orthorhombic ScNiPt (#62) by r²SCAN → mean atomic volume 16 Å^3/atom